First-principles data

Crystal & System & Theory & Remark & Result \\
\hline
gaseous SiF2Cl⁻ & singlet, anion of: chlorodifluorosilyl radical & ωB97X-D3(BJ) & - & harmonic vibrational frequency of mode 1 of 6 (ascending order) 199 1/cm; harmonic vibrational frequency of mode 2 of 6 (ascending order) 230 1/cm; harmonic vibrational frequency of mode 3 of 6 (ascending order) 334 1/cm; harmonic vibrational frequency of mode 4 of 6 (ascending order) 395 1/cm; harmonic vibrational frequency of mode 5 of 6 (ascending order) 721 1/cm; harmonic vibrational frequency of mode 6 of 6 (ascending order) 734 1/cm \\
clean p(2×2) Si(100) with tilted (buckled) surface dimers and adsorbed CHF$_{3}$ & coverage 0.85 × 10¹⁴ cm⁻², molecular state & HSE06-D3//r2SCAN+rVV10 & the same calculation in r2SCAN+rVV10 missed its lab check & adsorption energy (negative if bound) -0.24 eV \\
the gas-phase dissociative electron attachment e⁻ + Hdmae → dmae + H⁻ & parent molecule: 2-dimethylaminoethanol, dmae: 2-dimethylaminoethoxyl radical & PBE0-D3(BJ)//ωB97X-D3(BJ) & not checked against measurements & thermochemical onset at 0 K 3.59 eV \\
loss of one H atom from adsorbed N$_{2}$H$_{4}$ to the Rh(111) surface, leaving NH$_{2}$NH* and H*, at a chlorine precoverage of 4.0 atoms per nm² & lateral cell area: 1.01 nm² & r2SCAN+rVV10//rev-vdW-DF2 & the same calculation in rev-vdW-DF2 missed its lab check on clean surfaces' barriers; any barrier to entering the layer is left out; the slab's lower magnetic state isn't used & transition-state level on the energy profile, with the gas-phase reactant as zero -0.79 eV \\